| crystal | symmetry | case | method | remark | Fermi contact term for ⁶⁹Ga [MHz] | ⁶⁹Ga anisotropic hyperfine parameter b (A∥ = a + 2b) [MHz] |
|---|---|---|---|---|---|---|
| wurtzite GaN | P63mc | Cd on Ga's site next to Fe on Ga's site, charge -1, spin 5/2, about Cs symmetry, nucleus: Ga with 4 N at 1.94 to 1.95 Å, 3.19 Å from the atom with the most spin, mean of 2 alike | DD-PBE0 on HSE06 geometries | the isotropic part lacks core polarization | 6.39 | 0.94 |